G0W0@ωB97X-D3(BJ)//ωB97X-D3(BJ) predicts that gaseous c-C3H6 (name: cyclopropane) has a binding energy of occupied level 1 (counted from the highest, with levels of like energy grouped) of 11.0 eV, a binding energy of occupied level 2 (counted from the highest, with levels of like energy grouped) of 13.3 eV, a binding energy of occupied level 3 (counted from the highest, with levels of like energy grouped) of 16.1 eV and a binding energy of occupied level 4 (counted from the highest, with levels of like energy grouped) of 17.1 eV. G0W0@ωB97X-D3(BJ)//ωB97X-D3(BJ) predicts that gaseous Zn(OtBu)2 (name: bis(tert-butoxo)zinc) has a binding energy of occupied level 1 (counted from the highest, with levels of like energy grouped) of 9.7 eV. G0W0@ωB97X-D3(BJ)//ωB97X-D3(BJ) predicts that gaseous Mo(allyl)3 (name: tris(allyl)molybdenum) (remark: not checked against measurements) has a binding energy of occupied level 1 (counted from the highest, with levels of like energy grouped) of 6.8 eV, a binding energy of occupied level 2 (counted from the highest, with levels of like energy grouped) of 7.1 eV, a binding energy of occupied level 3 (counted from the highest, with levels of like energy grouped) of 7.2 eV, a binding energy of occupied level 4 (counted from the highest, with levels of like energy grouped) of 8.0 eV, a binding energy of occupied level 5 (counted from the highest, with levels of like energy grouped) of 8.6 eV and a binding energy of occupied level 6 (counted from the highest, with levels of like energy grouped) of 8.8 eV. G0W0@ωB97X-D3(BJ)//ωB97X-D3(BJ) predicts that gaseous GeMe3(CH2tBu) (name: trimethyl(neopentyl)germane) has a binding energy of occupied level 1 (counted from the highest, with levels of like energy grouped) of 9.8 eV, a binding energy of occupied level 2 (counted from the highest, with levels of like energy grouped) of 10.3 eV, a binding energy of occupied level 3 (counted from the highest, with levels of like energy grouped) of 11.5 eV, a binding energy of occupied level 4 (counted from the highest, with levels of like energy grouped) of 12.0 eV, a binding energy of occupied level 5 (counted from the highest, with levels of like energy grouped) of 12.9 eV and a binding energy of occupied level 6 (counted from the highest, with levels of like energy grouped) of 13.6 eV. G0W0@ωB97X-D3(BJ)//ωB97X-D3(BJ) predicts that gaseous InMe(SiH3) (name: methyl(silyl)indium) (remark: not checked against measurements) has a binding energy of occupied level 1 (counted from the highest, with levels of like energy grouped) of 6.9 eV, a binding energy of occupied level 2 (counted from the highest, with levels of like energy grouped) of 8.9 eV, a binding energy of occupied level 3 (counted from the highest, with levels of like energy grouped) of 9.4 eV, a binding energy of occupied level 4 (counted from the highest, with levels of like energy grouped) of 12.2 eV, a binding energy of occupied level 5 (counted from the highest, with levels of like energy grouped) of 12.3 eV and a binding energy of occupied level 6 (counted from the highest, with levels of like energy grouped) of 12.8 eV. G0W0@ωB97X-D3(BJ)//ωB97X-D3(BJ) predicts that gaseous SnFCl2 (name: dichlorofluorotin) (remark: not checked against measurements) has a binding energy of occupied level 1 (counted from the highest, with levels of like energy grouped) of 10.3 eV, a binding energy of occupied level 2 (counted from the highest, with levels of like energy grouped) of 12.3 eV, a binding energy of occupied level 3 (counted from the highest, with levels of like energy grouped) of 12.6 eV, a binding energy of occupied level 4 (counted from the highest, with levels of like energy grouped) of 13.0 eV, a binding energy of occupied level 5 (counted from the highest, with levels of like energy grouped) of 13.3 eV and a binding energy of occupied level 6 (counted from the highest, with levels of like energy grouped) of 13.8 eV. G0W0@ωB97X-D3(BJ)//ωB97X-D3(BJ) gives gaseous Si(OMe)3(OCH2CF3) (name: trimethoxy(2,2,2-trifluoroethoxy)silane) a binding energy of occupied level 1 (counted from the highest, with levels of like energy grouped) of 11.1 eV, a binding energy of occupied level 2 (counted from the highest, with levels of like energy grouped) of 11.5 eV, a binding energy of occupied level 3 (counted from the highest, with levels of like energy grouped) of 11.8 eV, a binding energy of occupied level 4 (counted from the highest, with levels of like energy grouped) of 12.1 eV, a binding energy of occupied level 5 (counted from the highest, with levels of like energy grouped) of 12.2 eV and a binding energy of occupied level 6 (counted from the highest, with levels of like energy grouped) of 12.6 eV. G0W0@ωB97X-D3(BJ)//ωB97X-D3(BJ) gives gaseous InH(NMe2)2 (name: bis(dimethylamido)hydridoindium) a binding energy of occupied level 1 (counted from the highest, with levels of like energy grouped) of 7.7 eV. G0W0@ωB97X-D3(BJ)//ωB97X-D3(BJ) predicts that gaseous Si2H4 (name: disilene) has a binding energy of occupied level 1 (counted from the highest, with levels of like energy grouped) of 8.0 eV, a binding energy of occupied level 2 (counted from the highest, with levels of like energy grouped) of 11.9 eV, a binding energy of occupied level 3 (counted from the highest, with levels of like energy grouped) of 12.7 eV, a binding energy of occupied level 4 (counted from the highest, with levels of like energy grouped) of 13.4 eV, a binding energy of occupied level 5 (counted from the highest, with levels of like energy grouped) of 16.4 eV and a binding energy of occupied level 6 (counted from the highest, with levels of like energy grouped) of 18.4 eV. G0W0@ωB97X-D3(BJ)//ωB97X-D3(BJ) predicts that gaseous HfH2Cl (name: chlorodihydridohafnium) (remark: not checked against measurements) has a binding energy of occupied level 1 (counted from the highest, with levels of like energy grouped) of 7.8 eV, a binding energy of occupied level 2 (counted from the highest, with levels of like energy grouped) of 10.7 eV, a binding energy of occupied level 3 (counted from the highest, with levels of like energy grouped) of 11.6 eV, a binding energy of occupied level 4 (counted from the highest, with levels of like energy grouped) of 12.4 eV, a binding energy of occupied level 5 (counted from the highest, with levels of like energy grouped) of 13.5 eV and a binding energy of occupied level 6 (counted from the highest, with levels of like energy grouped) of 24.7 eV. G0W0@ωB97X-D3(BJ)//ωB97X-D3(BJ) predicts that gaseous MgBr (name: magnesium monobromide) (remark: not checked against measurements) has a binding energy of occupied level 1 (counted from the highest, with levels of like energy grouped) of 7.9 eV, a binding energy of occupied level 2 (counted from the highest, with levels of like energy grouped) of 10.3 eV, a binding energy of occupied level 3 (counted from the highest, with levels of like energy grouped) of 11.3 eV, a binding energy of occupied level 4 (counted from the highest, with levels of like energy grouped) of 11.7 eV and a binding energy of occupied level 5 (counted from the highest, with levels of like energy grouped) of 22.8 eV. G0W0@ωB97X-D3(BJ)//ωB97X-D3(BJ) predicts that gaseous PtOCl2 (name: dichlorooxoplatinum) (remark: not checked against measurements; a ground state's spin is unsure) has a binding energy of occupied level 1 (counted from the highest, with levels of like energy grouped) of 10.5 eV, a binding energy of occupied level 2 (counted from the highest, with levels of like energy grouped) of 10.5 eV, a binding energy of occupied level 3 (counted from the highest, with levels of like energy grouped) of 10.9 eV, a binding energy of occupied level 4 (counted from the highest, with levels of like energy grouped) of 11.7 eV, a binding energy of occupied level 5 (counted from the highest, with levels of like energy grouped) of 11.7 eV and a binding energy of occupied level 6 (counted from the highest, with levels of like energy grouped) of 11.8 eV. G0W0@ωB97X-D3(BJ)//ωB97X-D3(BJ) predicts that gaseous BiF2 (name: bismuth difluoride) (remark: not checked against measurements) has a binding energy of occupied level 1 (counted from the highest, with levels of like energy grouped) of 8.7 eV, a binding energy of occupied level 2 (counted from the highest, with levels of like energy grouped) of 12.9 eV, a binding energy of occupied level 3 (counted from the highest, with levels of like energy grouped) of 13.3 eV, a binding energy of occupied level 4 (counted from the highest, with levels of like energy grouped) of 13.7 eV, a binding energy of occupied level 5 (counted from the highest, with levels of like energy grouped) of 14.1 eV and a binding energy of occupied level 6 (counted from the highest, with levels of like energy grouped) of 14.1 eV. G0W0@ωB97X-D3(BJ)//ωB97X-D3(BJ) predicts that gaseous SiBrI (name: bromoiodosilylene) has a binding energy of occupied level 1 (counted from the highest, with levels of like energy grouped) of 9.4 eV, a binding energy of occupied level 2 (counted from the highest, with levels of like energy grouped) of 10.0 eV, a binding energy of occupied level 3 (counted from the highest, with levels of like energy grouped) of 10.3 eV, a binding energy of occupied level 4 (counted from the highest, with levels of like energy grouped) of 11.8 eV, a binding energy of occupied level 5 (counted from the highest, with levels of like energy grouped) of 12.5 eV and a binding energy of occupied level 6 (counted from the highest, with levels of like energy grouped) of 16.1 eV. G0W0@ωB97X-D3(BJ)//ωB97X-D3(BJ) gives gaseous SnCl2(OMe) (name: dichloro(methoxo)tin) (remark: not checked against measurements) a binding energy of occupied level 1 (counted from the highest, with levels of like energy grouped) of 9.5 eV, a binding energy of occupied level 2 (counted from the highest, with levels of like energy grouped) of 10.9 eV, a binding energy of occupied level 3 (counted from the highest, with levels of like energy grouped) of 11.2 eV, a binding energy of occupied level 4 (counted from the highest, with levels of like energy grouped) of 11.8 eV, a binding energy of occupied level 5 (counted from the highest, with levels of like energy grouped) of 11.8 eV and a binding energy of occupied level 6 (counted from the highest, with levels of like energy grouped) of 12.1 eV. G0W0@ωB97X-D3(BJ)//ωB97X-D3(BJ) gives gaseous YH(tBu)2 (name: bis(tert-butyl)hydridoyttrium) (remark: not checked against measurements) a binding energy of occupied level 1 (counted from the highest, with levels of like energy grouped) of 7.5 eV, a binding energy of occupied level 2 (counted from the highest, with levels of like energy grouped) of 8.8 eV, a binding energy of occupied level 3 (counted from the highest, with levels of like energy grouped) of 11.8 eV, a binding energy of occupied level 4 (counted from the highest, with levels of like energy grouped) of 13.2 eV, a binding energy of occupied level 5 (counted from the highest, with levels of like energy grouped) of 13.5 eV and a binding energy of occupied level 6 (counted from the highest, with levels of like energy grouped) of 13.9 eV.